Computed values

MoCl5 on Si(110) terminated by one H atom per surface Si atom, not dissociated, surface concentration 0.80E14 cm-2 | r2SCAN+rVV10 (remark: the gap nearly closes, so it's sensitive to the cell and method) | shortest non-bonded adsorbate Mo to surface H distance 2.94 angstrom | largest Mo-Cl bond length change upon adsorption 0.077 angstrom